{"formula": "InS", "sg": "Pnnm", "case": "started as P21/c", "xc": "r2SCAN meta-GGA", "relative energy vs. the Pnnm polymorph [meV atom⁻¹]": 0.00}
{"formula": "cubic AgAs2", "sg": "Pa-3", "xc": "DFT-LDA", "remark": "doubtful: it includes the strain energy of another functional's geometry", "relative energy vs. the Pnnm polymorph [meV atom⁻¹]": -38.88}